orthorhombic YAu4Si2 in Cmmm was studied in DFT-PBEsol, where its bulk resistivity at room temperature equals 17.7 μΩ·cm.